a-InGaZnO4, O atom (bonded to 3 Ga; 2.89 Å from the defect) at an O vacancy holding one H (charge +1; as H on metal; the missing O was bonded to 1 In, 1 Ga and 1 Zn; nearest metals Ga at 1.8 Å, Zn at 2.1 Å, In at 2.4 Å, Zn at 3.0 Å and Ga at 3.5 Å) by r2SCAN (remark: not checked against measurements; a learned potential made the glass; includes a lasting rearrangement of the glass; without the cell's charged background, about 0.2 eV higher per unit of positive charge; with the core hole its sign may differ) → O 1s binding energy shift in the initial-state approximation, relative to the O mean in the pristine film 0.76 eV, defect-induced initial-state shift in the O 1s binding energy of the same atom 0.02 eV
amorphous InGaZnO_x (In/Ga/Zn molar ratio 2/1/2), In atom (bonded to 6 O; 3.09 Å from the defect) at interstitial H (charge -1; as H on metal; nearest metals Zn at 1.7 Å, In at 1.8 Å, In at 2.4 Å, In at 3.1 Å and Zn at 3.6 Å) by r2SCAN (remark: not checked against measurements; a learned potential made the glass; usually not the lowest form at this charge; without the cell's charged background, about 0.2 eV higher per unit of positive charge; with the core hole its sign may differ) → In 1s binding energy shift in the initial-state approximation, relative to the In mean in the pristine film -0.74 eV, defect-induced initial-state shift in the In 1s binding energy of the same atom -0.23 eV